Computed values

Calculations on interstitial Cr in wurtzite ZnO [P63mc] with r²SCAN (remark: a lower state may be missing) yield a N_unpaired (q = +3) of 3 and an on-site magnetic moment of Cr in the +3 charge state, integrated over the PAW sphere of 2.60 μ_B.
With HSE06 ΔSCF on r2SCAN geometries, we obtain for the point defect Ag_i in baddeleyite-type HfO2 (charge +1, atom: Hf with 7 O at 2.07 to 2.24 Å and 1 Ag at 2.65 Å, 2.6 Å from the defect) (remark: such values missed their lab check, which had only other elements; the frozen core may make Hf's shifts 10 to 20% too large) a Hf 4f core-level shift relative to the perfect crystal of 0.31 eV.
With r²SCAN, we obtain for rhombohedral Ga7Rb [R-3m, #166] (at the r2SCAN equilibrium geometry) an average Fermi velocity of 6.23 ×10⁵ m/s.
Calculations on the reaction [I]* + HfCp(NMe2)3 → NMe2* + [I]Hf(C5H5)(NMe2)2 (HfCp(NMe2)3 = (cyclopentadienyl)tris(dimethylamido)hafnium) at a full inhibitor layer of iodoethane (bound by EtI → C2H5* + I*; 2.7 per nm²) on clean Cu(111) (1.48 nm² periodic slab model) with optB88-vdW//r2SCAN+rVV10 (remark: not checked against measurements) yield an E(separated products) − E(separated reactants) of 0.96 eV.
With r²SCAN, we obtain for an O atom (bonded to 3 In and 1 Ga; 2.54 Å from the defect) at an O vacancy holding one H (charge +1; as H on metal; the missing O was bonded to 2 In and 1 Ga; nearest metals In at 2.0 Å, In at 2.2 Å, Ga at 2.9 Å, In at 3.3 Å and In at 3.9 Å) in amorphous In-Ga-Zn oxide (In:Ga:Zn = 4:1:1) (remark: not checked against measurements; a learned potential made the glass; includes a lasting rearrangement of the glass; without the cell's charged background, about 0.2 eV higher per unit of positive charge; with the core hole its sign may differ) an initial-state chemical shift of the O 1s binding energy from its mean in the defect-free film of 0.36 eV and an O 1s BE shift (initial state only, same atom, defective minus pristine) of 0.42 eV.
Calculations on interstitial hydrogen in amorphous indium gallium zinc oxide (In:Ga:Zn = 1:2:1) (average over sites) with DD-PBE0 (remark: a learned potential made the glass; not checked against measurements; only 14 of 32 sites gave a value; in r2SCAN it would probably ionise first at some sites; a larger cell would probably lower r2SCAN's barrier at some sites) yield a lowest single-hop barrier from metal-bound H to hydroxyl, charge state -1 of 1.24 eV.
With r2SCAN-D4//ωB97X-D3(BJ), we obtain for gaseous IrO⁺ (quintet, cation of: iridium monoxide) (remark: the triplet is spin-contaminated, so the true gap may differ much) a relative electronic energy of the triplet (quintet = 0) of 0.39 eV.
Calculations on the gas-phase ion-pair formation e⁻ + CH3C≡CH → CH3CC⁺ (rearranged) + H⁻ + e⁻ (parent molecule: propyne) with ωB97M-V//ωB97X-D3(BJ) (remark: not checked against measurements) yield a thermochemical reaction threshold ΔE(0 K) of 13.37 eV.
With RPBE, we obtain for a Ga dangling bond back-bonded to three N atoms near the interface of SiO2 on the polar faces of Al0.25Ga0.75N (0.6 Å into the Al0.25Ga0.75N from interface 1, the metal face, (0001), of Al0.25Ga0.75N against SiO2, total charge 0, reaction: Ga• + HCl → Ga-Cl + H) (remark: one path at one site in one model; the released atom ends up bonded, not free; an end point may not be fully relaxed; may include a change elsewhere in the stack; more than one step, with one saddle converged; the path dips below its start; not checked against measurements) a forward energy barrier of 0.68 eV.
With HSE06 (partly with r2SCAN force constants) + T-matrix and Boltzmann transport, we obtain for W on Ga's site in β-Ga2O3 [C2/m] (octahedral Ga site, charge +3, no free-carrier scattering, averaged over directions) (remark: the same calculation in r2SCAN missed its lab check on dopants that give free carriers; the defect's scattering is probably a little low; the change in the bonds probably reaches beyond the atoms calculated) a defect concentration giving ΔκL/κL,0 = −10% at 300 K of 9.6e+18 per cm³ and a defect concentration giving ΔκL/κL,0 = −50% at 300 K of 1.7e+20 per cm³.
Calculations on the reaction SiH2Cl2* → SiHCl2* + H* on Si-terminated CoSi2(111) precovered with 6.3 CH2CHCH2 per nm² (periodic surface cell of 1.12 square nanometres) with RPBE//rev-vdW-DF2 (remark: the surface itself rearranges; an adsorbed state may be short-lived; the search may have missed a lower arrangement of the layer; the barrier may be too low, as DFT didn't follow the whole path; a lower path may have been missed) yield a reverse activation energy relative to the separately adsorbed products of 1.17 eV.
With ωB97M-V/SMD//B3LYP-D4, we obtain for the aqueous cleavage of the Si-O bond of Si(CH2SiH3)(OH)2-OSiH3 (a cluster model of a low-k film or a silane's monolayer) by water (neat H₂O, associative path, 3 added explicit H₂O) (remark: this method missed its lab check; in ωB97M-V/SMD it lies below a neighboring minimum, so is no barrier from that side) a free energy of activation from the separated reactants to the first transition state at 25 °C (Si–O bond formation with 2 hydrogen transfers) of 100.2 kJ/mol and a free-energy change from the separated reactants to the second transition state (Si–O bond scission accompanied by hydrogen transfer) at 25 °C of 96.0 kJ/mol.
Calculations on breakdown of CFCO already adsorbed on ruthenium (0001) into CF* and CO* with harmonic transition-state theory on r2SCAN+rVV10//rev-vdW-DF2 (remark: the same calculation in rev-vdW-DF2 missed its lab check on barriers) yield a log10 of the forward rate coefficient in s⁻¹ at 200 °C of 10.3, a log10 of the forward rate coefficient in s⁻¹ at 300 °C of 10.8, a log10 of the forward rate coefficient in s⁻¹ at 400 °C of 11.2 and a log10 of the reverse reaction rate per site in s⁻¹ at unit coverages and 300 °C of -1.9.
With ωB97M-V//ωB97X-D3(BJ), we obtain for gaseous Ru(SiH3)(CO)2 (name: dicarbonyl(silyl)ruthenium) (remark: not checked against measurements) a first adiabatic ionization energy (cation relaxes to a rearranged structure) of 6.97 eV.
With rev-vdW-DF2, we obtain for RhCl(CO) adsorbed on Rh(111) with an O precoverage of 7.9 nm⁻² (periodic surface cell of 1.01 square nanometres) (remark: the layer rearranges into a higher form than its reference, and a lower one may exist; the search may have missed a lower arrangement of the layer) a net adsorbate charge (Bader partitioning of the electron density) of -0.16 e, a Δφ on adsorption of -0.30 eV and a highest-frequency harmonic mode of the adsorbate of 1862 cm⁻¹.
Calculations on a single gas-phase pair of neutral Rb and Ba atoms (state: lowest found, energy reference: free atoms) with scalar-relativistic PBE0 (remark: not checked against measurements) yield an interatomic potential energy U(r) at r = 2.4 Å of 3.503 eV, an interatomic potential energy U(r) at r = 2.6 Å of 2.124 eV, an interatomic potential energy U(r) at r = 2.8 Å of 1.355 eV, an interatomic potential energy U(r) at r = 3 Å of 0.886 eV, an interatomic potential energy U(r) at r = 3.25 Å of 0.513 eV and an interatomic potential energy U(r) at r = 3.5 Å of 0.287 eV.
Calculations on the electron-induced cleavage of a free Ir(SiH3)(CO)2 molecule into neutral Ir(CO)2, the SiH3⁺ fragment ion and 2 outgoing electrons with B2GP-PLYP-D3(BJ)//ωB97X-D3(BJ) (remark: not checked against measurements; includes a large, rough spin-orbit shift) yield a thermochemical reaction threshold ΔE(0 K) of 11.04 eV.
Calculations on C_As at the As core of the perfect 60° dislocation in cubic GaAs [F-43m, #216] (Burgers vector 1/2⟨110⟩, line along ⟨110⟩, glide plane (111), core structure: glide set, with a 5/7 ring and a single period, one defect per 16.0 Å of line) with r²SCAN (remark: this method missed its lab check in Si; includes the potential of a charged line, which depends on the cell) yield a segregation energy to the dislocation with EF at VBM + 0.16 eV, sign chosen so that positive means attraction of 1.03 eV and a segregation energy to the dislocation with EF at VBM + 0.72 eV, sign chosen so that positive means attraction of 0.59 eV.
With r2SCAN+rVV10, we obtain for SiH2Cl2 on an initially clean, non-crystalline InGaZnO4 surface (associative (non-dissociative) adsorption at 0.86 nm⁻²) (remark: one small patch, and a learned potential made the glass; at best metastable, as a reacted form is lower in r2SCAN+rVV10) a slab deformation energy of 0.07 eV, a ΔE_def of the adsorbate of 0.07 eV, an adsorbate-surface interaction energy E_int at the adsorbed geometry of -1.12 eV, an adsorption energy contribution from nonlocal vdW correlation of -0.31 eV, a ZPE change on adsorption of 0.02 eV and a largest harmonic wavenumber of the adsorbed species of 2351 cm⁻¹.
With transition-state theory on r2SCAN+rVV10, we obtain for the etch step (*Si)2SiF2 + HF(g) + H2O(g) → (*Si)SiF3 + *SiH + H2O(g) (HF breaking the Si-Si back bond, with H2O as the proton's relay; once the site has reacted with 1 HF) on Si(111), with one H on each top Si atom (1.15 nm² cell) (remark: this method missed its lab check on barriers; a lower path may exist) a log10 of the surface reaction rate constant in s⁻¹ at 25 °C, from the adsorbed state of -9.7, a log10 of the surface reaction rate constant in s⁻¹ at 250 °C, from the adsorbed state of -1.1 and a log10 of the surface reaction rate constant in s⁻¹ at 600 °C, from the adsorbed state of 3.6.
With r²SCAN, we obtain for layered hexagonal phase of Al0.83Sc0.17N with a gadolinium cation fraction of 2.08%, constrained to stay flat (zero stress, one Al39Sc8GdN48 special quasirandom structure (SQS)) (remark: not checked against measurements) a total energy relative to the wurtzite structure of 163.4 meV per formula unit.
With PBE0-D3(BJ)/SMD//B3LYP-D4, we obtain for the aqueous cleavage of the Ge-O bond of Ge(OH)3-OGeH3 (a cluster model of GeO2) by H3PO4 (3 further explicit waters, etchant at 1 mol/L, associative path) (remark: this method missed its lab check; the change with temperature is unreliable) a log10(k_Eyring/s⁻¹) per bond at 80 °C with 1 mol/L etchant of 5.7 and a log10(k_Eyring/s⁻¹) per bond at 160 °C with 1 mol/L etchant of 4.8.
Calculations on the reaction APTES → SiC9H23NO3(H)* (in which the surface's O-H bond parts, with what it took from the surface in brackets; APTES = (3-aminopropyl)triethoxysilane) on amorphous SiO2 with 4.1 OH per nm² (1.45 nm² cell, gas at 10 Pa) with transition-state theory on HSE06-D3(BJ)//r2SCAN+rVV10 (remark: r2SCAN+rVV10 missed its lab check on sticking probabilities; no saddle was found; one patch of a glass that a learned potential made; the slab has a lower form) yield a log10 of the forward turnover frequency in s⁻¹ at 250 °C, neglecting the reverse reaction of 4.2.
Calculations on an O atom (of a hydroxyl; neighbours In at 2.15 Å (which has 5 O), In at 2.20 Å (6 O), Zn at 2.27 Å (5 O); H at 0.973 Å; 0.97 Å from the defect) at interstitial H (charge +1; as a hydroxyl; nearest metals Zn at 2.3 Å, In at 2.4 Å, In at 2.5 Å, Zn at 2.6 Å and In at 3.0 Å) in amorphous In-Ga-Zn oxide (In:Ga:Zn = 5:1:6) (1 eV broadening, energy scale calibrated to ZnO's measured peak) with r2SCAN with a full core hole (remark: not checked against measurements; a learned potential made the glass) yield a σ_peak (O K-edge absorption, 1st of 2 peaks) of 1.47 Mb and an O K-edge absorption cross section at the 2nd of 2 peaks of 0.93 Mb.
With LC-ωPBE-D3(BJ)/SMD//B3LYP-D4, we obtain for the aqueous oxidation of the Si-Si bond of SiHF-Si on an edge of a ten-atom cage cut from silicon and capped with H, as on a (100) face (a cluster model of silicon) by peracetic acid (3 further explicit waters, etchant at 1 mol/L, multistep oxidation) (remark: this method missed its lab check; the change with temperature is unreliable; a structure keeps a stray imaginary mode) a log10(k_Eyring/s⁻¹) per bond at 80 °C with 1 mol/L etchant of -1.5.
Calculations on the gas-phase reaction InCl2(dmae) → InCl2 + dmae (dmae: 2-dimethylaminoethoxo) with ωB97M(2)//PBE0-D3(BJ) (remark: not checked against measurements) yield a BDE_298 of 403.1 kJ/mol.
With rev-vdW-DF2, we obtain for hydrogen loss from adsorbed N2H4 (N2H4* → NH2NH* + H*) on the Ir(111) slab carrying 1.9 preadsorbed C5H4Me groups per nm² (periodic surface cell of 1.61 square nanometres) a r(N···H) of the scissile bond in the transition structure of 1.42 angstrom, a ν‡ (magnitude of the imaginary frequency, fixed slab) of 1132 cm⁻¹, a net atomic Bader charges summed over the adsorbate in the transition state of 0.01 e and a ZPE correction to Ea,fwd of -0.20 eV.
With r2SCAN+rVV10, we obtain for a free-standing (111) film of 5 cation layers cut from cubic (fluorite, Fm-3m) CeO2 (bare) (remark: not checked against measurements) an E_surf (mean of both faces) of 1.05 J/m², an energy relative to the bulk cubic (fluorite, Fm-3m) phase of 335.9 meV per cation and an abs. face-to-face vacuum-level offset of 0.01 eV.
Calculations on Pca2₁ HfO2 with 3.12% Ca on cation sites, compensated by vacancies on 1.56% of O sites (epitaxially strained to the (001) plane of the polar phase at 0% biaxial strain, in its own lowest-energy orientation, single Hf31CaO63 SQS) with LDA (remark: not checked against measurements) yield a pseudocubic lattice parameter, shortest axis of 4.981 angstrom, an intermediate edge length of the pseudocubic cell of 5.017 angstrom and a longest cell edge in the pseudocubic setting of 5.185 angstrom.
With r²SCAN, we obtain for an unsupported (100) film with a thickness of 0.64 nm, made of cubic TiN [Fm-3m, #225] (conduction along [001] at 300 K, 3 atomic planes thick) (remark: not checked against measurements) a ballistic conductance divided by width (Gb/W) of 8.78 G₀/nm, a ballistic conductance per unit area of 1.07 ×10¹⁵ S/m², a (G_bal/A)/(G_bal/A)_bulk of 0.951 and a conductivity ratio σ/σ_bulk assuming equal, constant relaxation times of 0.917.
With LDA, we obtain for antipolar Pbca-HfO2 with 3.12% of the host cations replaced by lanthanum and 3.12% by niobium (zero stress, one Hf30LaNbO64 special quasirandom structure (SQS)) (remark: not checked against measurements) a total energy relative to the ferroelectric orthorhombic phase (Pca21) of -19.1 meV per formula unit.
With HSE06//r2SCAN+rVV10, we obtain for the reaction O(surface) + 2 HF(g) → 2 F(surface) + H2O(g) on reconstructed fluorinated monoclinic ZrO2(-111) surface bearing F, after replacement of 1.5 O atoms per nm² with 2 F each (in-plane supercell area: 1.33 nm2) (remark: not checked against measurements; a rebuilt layer, which a real surface needn't reach) a mean ΔE_rxn from zero up to this coverage of -1.27 eV and an average reaction energy from 0.8 per nm² to this coverage of -1.65 eV.